Calculated properties

According to PBEsol, Y3BiO4Se2 (Amm2, #38) (under biaxial strain of -0.5% in the (010) plane) has an elastic strain energy of 0.563 meV per atom and an avg. in-plane stress (+ = tension) of -0.910 GPa.